Formula; Space group; Case; Theory; net spin moment [μB per atom]
CaMnIrGe2; I-4m2; (1 0 0)-oriented surface, 8.0 Å thick film; r2SCAN+rVV10; 0.70
LaCrAs2; -; (11-20) slab, ca. 8 Å thick, in the ordered crystal's own setting, outermost La sites occupied by Sm; DFT-PBEsol; 1.41